{"formula": "monoclinic Cs2Pb2NpS6", "sg": "C2/m", "xc": "r²SCAN+rVV10", "energy of formation [eV per atom]": -1.15}
{"formula": "monoclinic Li4FeZrO6", "sg": "C2", "xc": "r²SCAN+U", "energy of formation [eV per atom]": -2.41}
{"formula": "orthorhombic MgAu3Al", "sg": "Pmmm", "xc": "DFT-r2SCAN", "energy of formation [eV per atom]": -0.41}
{"formula": "tetragonal Zr4CoGe", "sg": "P4/mcc", "xc": "DFT-r2SCAN", "energy of formation [eV per atom]": -0.44}
{"formula": "tetragonal NbMoRu", "sg": "P4/nmm", "xc": "DFT-r2SCAN", "energy of formation [eV per atom]": -0.11}
{"formula": "tetragonal Tl5Po2Cl", "sg": "I4/mcm", "xc": "r²SCAN+rVV10", "energy of formation [eV per atom]": -0.48}
{"formula": "tetragonal Ba2PdCu3Sn4", "sg": "P-4m2", "xc": "DFT-r2SCAN", "energy of formation [eV per atom]": -0.44}
{"formula": "tetragonal Li4CuV5O15Cl", "sg": "P4", "xc": "r²SCAN+U", "energy of formation [eV per atom]": -2.18}